At the TM level, an Ar_i^0 center in tetragonal Hf12TiAl3 [P4/mmm, No. 123] (32-atom simulation cell) shows a density of states N(E) averaged over approximately E_F ± 0.4 eV of 0.950 states/eV per atom.

At the vdW-DF2 level, a Cr_W^0 center in trigonal CrTiWN3 [P3m1, No. 156] (24-atom simulation cell) (remark: doubtful) shows a density of states N(E) averaged over approximately E_F ± 0.4 eV of 0.557 states/eV per atom, a spin polarization near the Fermi level of 14.47 %, a net spin magnetic moment per cell of 1.894 μ_B and a maximum spin magnetic moment on a single atom of 1.026 μ_B.

According to r2SCAN, a V_I^0 center in orthorhombic CoTeI [Pmmn, No. 59] (24-atom simulation cell) has a density of states N(E) averaged over approximately E_F ± 0.4 eV of 0.384 states/eV per atom.

At the HSE06 level, rhombohedral Hf2Zr5C7 [R-3m, No. 166] shows a density of states N(E) averaged over approximately E_F ± 0.4 eV of 0.109 states/eV per atom.